## V15Ru (Pm-3m), neutral C interstitial, 32-atom cell, Ru-rich
LDA results
remark: doubtful: it includes the strain energy of another functional's geometry
defect formation energy: -1.1 eV

## Sc2InN3 (Pmmm), neutral N vacancy (site 4 of 4), 48-atom cell, from the pure elements
HSE06 results
remark: doubtful: it includes the strain energy of another functional's geometry
defect formation energy: 4.2 eV

## HfPt4Se9Te (P3m1), neutral Pt vacancy (site 2 of 4), 45-atom cell, from the pure elements
r2SCAN+D3(BJ) results
defect formation energy: 3.4 eV

## CsKAgSb (Ama2), neutral Ag-on-K antisite, 32-atom cell, from the pure elements
HSE06 results
remark: doubtful: it includes the strain energy of another functional's geometry
defect formation energy: 1.6 eV

## rhombohedral zirconium vanadium carbide (Zr3V2C5) (R-3m), neutral zirconium vacancy defect (site 1 of 2), 40-atom supercell, elemental reference states
PET-OMAD-S (machine-learned potential) results
defect formation energy: 8.3 eV

## tetragonal ordered Mg0.125Cd0.75Zn0.125S (P-42m), neutral sulfur vacancy defect (next to 3 Cd and 1 Mg), 32-atom supercell, elemental reference states
r2SCAN results
defect formation energy: 3.1 eV

## orthorhombic intermetallic Mg2Au (Pnma), neutral magnesium vacancy defect (site 2 of 2), Mg-rich case, periodic cell with 24 atoms
WC results
remark: doubtful: it includes the strain energy of another functional's geometry
defect formation energy: 1.6 eV

## orthorhombic intermetallic Ba4Ni (Fdd2), neutral nickel vacancy defect, Ni-rich case, periodic cell with 30 atoms
PBEsol results
defect formation energy: 0.0 eV

## triclinic hafnium tantalum niobium carbide (Hf3Ta2NbC6) (P-1), neutral niobium-on-hafnium antisite (site 1 of 2), 24-atom supercell, elemental reference states
PBEsol results
defect formation energy: 0.9 eV

## SnGe6Si9 (Pm), neutral Sn-on-Si antisite (site 2 of 9), 32-atom cell, from the pure elements
rev-vdW-DF2 results
remark: doubtful: it includes the strain energy of another functional's geometry
defect formation energy: 0.8 eV

## La3PdGe3 (Imm2), neutral La vacancy (next to 5 Ge and 2 Pd), 35-atom cell, from the pure elements
optPBE-vdW results
remark: doubtful: it includes the strain energy of another functional's geometry
defect formation energy: 3.0 eV

## tetragonal intermetallic Mo2RhPt (P4/mmm), neutral boron interstitial, 32-atom supercell, elemental reference states
HSE06 results
remark: doubtful: it includes the strain energy of another functional's geometry
defect formation energy: 0.4 eV